First-principles data

[r2SCAN+D4] BiCl3 (Pnma): crystal density = 4.92 g/cm^3, energy above the lowest-energy combination of other phases = -259 meV/atom [expt.: BiCl3 (phase not stated): density = 4.75 g/cm³ (298 K)]
[DFT (PBEsol)] Ga3Ir2Dy (P6/mmm): crystal density = 12.46 g/cm^3, density of states at the Fermi energy = 0.55 per eV per atom